DFT results

[r²SCAN+rVV10] clean (100)-oriented TiN surface, reaction WCl5 → WCl4* + Cl* at a full inhibitor layer of acetylacetone (enol) (bound by Hacac → C5H7O2* + ½ H2; 3.4 per nm²), 1.78 nm² periodic slab model (remark: not checked against measurements; the adsorbed precursor is ionized, so this holds only at about one per cell): activation barrier (from the adsorbed state) = 1.57 eV
[RPBE//r²SCAN+rVV10] bare Cu(111), reaction EtOH → C2H5O* + H* (by C-H scission; EtOH = ethanol), 0.88 nm² cell (remark: r2SCAN+rVV10 missed its lab check on barriers): activation barrier (from the adsorbed state) = 1.41 eV, transition-state energy (relative to the separated reactants) = 1.62 eV
[r²SCAN+rVV10] Ge(110) with a single hydrogen atom chemisorbed on each first-layer germanium atom, etch step (*Ge)(*GeH)2GeH + H2O(g) + NH3(g) → (*Ge)(*GeH)2Ge(OH) + H2(g) + NH3(g) (H2O replacing H, with NH3 as the proton's relay), lateral cell size: 1.36 nm² (remark: this method missed its lab check on barriers): activation barrier (from the adsorbed state) = 1.46 eV, transition-state energy (relative to the separated reactants) = 0.86 eV, reverse barrier (from the adsorbed products) = 1.21 eV
[rev-vdW-DF2//r²SCAN+rVV10] Si(111) terminated with one H per outermost Si atom, etch step (*Si)SiF3 + H2O(g) → *SiH + SiF3(OH)(g) (H2O breaking the last Si-Si back bond; once the site has reacted with 2 HF), in-plane supercell area: 1.15 nm2 (remark: r2SCAN+rVV10 missed its lab check on barriers; a lower path may exist): activation barrier (from the adsorbed state) = 1.57 eV, transition-state energy (relative to the separated reactants) = 1.37 eV, reverse barrier (from the adsorbed products) = 2.96 eV
[r²SCAN+rVV10] Mo(110) with a half-monolayer (2×1) array of O adatoms in 3-fold hollow positions, reaction WF6 → WF5* + F* (dissociative adsorption), 1.12 nm² simulation cell (remark: this method missed its lab check on barriers; a structure isn't fully relaxed): activation barrier (from the adsorbed state) = 0.09 eV, transition-state energy (relative to the separated reactants) = -0.78 eV, overall barrier (largest rise from any state to a later one) = 0.09 eV
[rev-vdW-DF2//r²SCAN+rVV10] amorphous Si3N4 with surface densities of 4.3 NH2 and 4.3 NH per nm², reaction N-H* + Hf(MeCp)2Me(OMe) → N-Hf(MeCp)2Me* + MeOH (Hf(MeCp)2Me(OMe) = methoxo(methyl)bis(methylcyclopentadienyl)hafnium), 1.16 nm² periodic slab model (remark: r2SCAN+rVV10 missed its lab check on barriers; its edge-sharing tetrahedra may be unusually reactive; one patch of a glass that a learned potential made; the slab has a lower form): activation barrier (from the adsorbed state) = 0.99 eV, transition-state energy (relative to the separated reactants) = 0.08 eV
[optB88-vdW//r²SCAN+rVV10] SiOCH model surface of methylated a-SiO2 (2.8 Si-CH3/nm², 1.4 OH/nm²), reaction O-H* + Mo(cht)(CO)3 → O-Mo(CO)3(cht·H)* (Mo(cht)(CO)3 = tricarbonyl(cycloheptatriene)molybdenum), 1.45 nm² periodic slab model (remark: r2SCAN+rVV10 missed its lab check on barriers; a lower path may exist; a structure isn't fully relaxed; one patch of a glass that a learned potential made; the slab may have a lower form): activation barrier (from the adsorbed state) = 0.88 eV, transition-state energy (relative to the separated reactants) = -0.12 eV
[r²SCAN+rVV10] MgSiO3 with an amorphous structure, reaction Si-O + NH3 → Si-NH2 + H-O of one molecule with one Si-O bond, one site chosen for a low-lying TS, bond length 1.65 Å, attacked Si neighbors: 4 O, leaving O neighbors: 1 Si + 2 Mg, angles to the bond: 93°, 113° (remark: barely checked against measurements; a learned potential made the glass; other bonds change too; probably about 0.2 eV too low, to judge by coupled cluster on molecules; the search is unsure in glasses with a metal; the highest of 2 saddles; includes the molecule's move from another atom, where it may react more easily): activation barrier (from the molecule's lowest state beside the bond) = 1.91 eV